First-principles data

Crystal & Space group & Case & Functional & Result \\
\hline
KAg$_{3}$Sn$_{4}$Ge$_{3}$Si$_{3}$As$_{12}$ & R3, #146 & temperature: 300 & Boltzmann equation in PET-MAD, on a structure that the potential relaxed and DFT didn't & orientationally averaged κ$_{ph}$ at T = 300 K from the BTE with MLIP force constants 1.66 W/mK; orientation-averaged phonon thermal conductivity at 300 K excluding phonon-isotope scattering (BTE with MLIP force constants) 1.67 W/mK; mean relative phonon linewidth at 300 K (BTE, machine-learning potential) 1.27 %; relative coherence contribution to the lattice thermal conductivity at 300 K (BTE, machine-learned potential) 9.10 %; four-phonon scattering fraction for heat-carrying phonons at 300 K (BTE, MLIP) 5.7 %; phonon mean free path at 50% cumulative lattice thermal conductivity at 300 K (BTE, machine-learning potential) 54.9 nm \\
CaRh$_{2}$O$_{4}$ & P4$_{1}$22, #91 & temperature: 300 & Boltzmann equation in PET-MAD, on a structure that the potential relaxed and DFT didn't & orientationally averaged κ$_{ph}$ at T = 300 K from the BTE with MLIP force constants 14.25 W/mK; MLIP-BTE lattice thermal conductivity κ$_{L}$ in the best-conducting direction at 300 K 15.80 W/mK; phonon thermal conductivity κ$_{ph}$ in the direction where it is lowest, from the Boltzmann equation with an ML potential at 300 K 13.47 W/mK; max/min LTC anisotropy at 300 K (MLIP-BTE) 1.17; orientation-averaged phonon thermal conductivity at 300 K excluding phonon-isotope scattering (BTE with MLIP force constants) 14.33 W/mK; mean relative phonon linewidth at 300 K (BTE, machine-learning potential) 0.61 % \\
KBi$_{3}$Al$_{2}$Ge$_{2}$Te$_{4}$O$_{24}$ & P-3, #147 & temperature: 300 & Boltzmann equation in PET-MAD, on a structure that the potential relaxed and DFT didn't & orientationally averaged κ$_{ph}$ at T = 300 K from the BTE with MLIP force constants 3.10 W/mK; MLIP-BTE lattice thermal conductivity κ$_{L}$ in the best-conducting direction at 300 K 4.26 W/mK; phonon thermal conductivity κ$_{ph}$ in the direction where it is lowest, from the Boltzmann equation with an ML potential at 300 K 0.78 W/mK; max/min LTC anisotropy at 300 K (MLIP-BTE) 5.47; orientation-averaged phonon thermal conductivity at 300 K excluding phonon-isotope scattering (BTE with MLIP force constants) 3.15 W/mK; mean relative phonon linewidth at 300 K (BTE, machine-learning potential) 1.38 % \\
Cu$_{3}$NbTeSe$_{3}$ & R3m, #160 & temperature: 300 & Boltzmann equation in PET-MAD, on a structure that the potential relaxed and DFT didn't & orientationally averaged κ$_{ph}$ at T = 300 K from the BTE with MLIP force constants 5.31 W/mK; MLIP-BTE lattice thermal conductivity κ$_{L}$ in the best-conducting direction at 300 K 5.32 W/mK; phonon thermal conductivity κ$_{ph}$ in the direction where it is lowest, from the Boltzmann equation with an ML potential at 300 K 5.30 W/mK; max/min LTC anisotropy at 300 K (MLIP-BTE) 1.00; orientation-averaged phonon thermal conductivity at 300 K excluding phonon-isotope scattering (BTE with MLIP force constants) 5.39 W/mK; mean relative phonon linewidth at 300 K (BTE, machine-learning potential) 1.44 % \\